compound; case; method; remark; thermochemical threshold energy at 0 K [eV]
the gas-phase dissociative electron attachment e⁻ + InMe2Ph → InMePh + CH3⁻; -; ωB97M-V//ωB97X-D3(BJ); not checked against measurements; 2.73
gas-phase dissociative ionization e⁻ + RuMeF → RuMe + F⁺ + 2 e⁻; -; B2GP-PLYP-D3(BJ)//ωB97X-D3(BJ); not checked against measurements; 21.89
gas-phase dissociative electron attachment e⁻ + GeHEt3 → GeHEt2 + C2H5⁻; -; B2GP-PLYP-D3(BJ)//ωB97X-D3(BJ); not checked against measurements; 3.55
dissociative electron capture by gaseous MoCl2Br2 to give MoCl2Br + Br⁻; -; CCSD(T)//ωB97X-D3(BJ); "not checked against measurements; some of this molecule's thresholds have a large triples correction"; -0.49
e + CH2=NH → HCNH + H+ + 2e (dissociative ionization, gas phase); parent molecule: methanimine; r²SCAN-D4//ωB97X-D3(BJ); -; 17.47
gas-phase electron-impact dissociative ionization e + TeOBr2 → TeBr2⁺ + O + 2e; -; B2GP-PLYP-D3(BJ)//ωB97X-D3(BJ); not checked against measurements; 12.07
dissociative electron capture by gaseous SiF(NH2)3 to give Si(NH2)3 + F⁻; -; B2GP-PLYP-D3(BJ)//ωB97X-D3(BJ); not checked against measurements; 3.64
gas-phase dissociative ionization e⁻ + ZnH(vinyl) → ZnH⁺ + C2H3 + 2 e⁻; -; r²SCAN-D4//ωB97X-D3(BJ); not checked against measurements; 11.32